Computed values

compound & case & theory & remark & lower estimate of log10 of the relative uptake rate, Ru(0001) vs. HfO$_{2}$, at T = 150 °C & lower estimate of log10 of the relative uptake rate, Ru(0001) vs. HfO$_{2}$, at T = 250 °C & upper limit of log10 of the uptake rate on Ru(0001) over that on HfO$_{2}$ at 150 °C & upper limit of log10 of the uptake rate on Ru(0001) over that on HfO$_{2}$ at 250 °C \\
\hline
bare Ru(0001) versus amorphous HfO2 with 6.7 OH per nm² & initial uptake of tricarbonyl(trimethylenemethane)ruthenium after the inhibitor (dimethylamino)trimethylsilane (100 Pa; a full layer wherever it stays), precursor at 10 Pa & transition-state theory on rev-vdW-DF2//r2SCAN+rVV10 (no better than guessing on published processes) & this method missed its lab check on sticking probabilities; first steps on ideal surfaces, not a film's selectivity; one patch of a glass that a learned potential made; the limits are for a further step that takes 1 s or no time; this approach missed its lab check on selectivity; uptake on HfO2 is rough; uptake on Ru(0001) is rough & 8.3 & 6.7 & 10.5 & 10.9 \\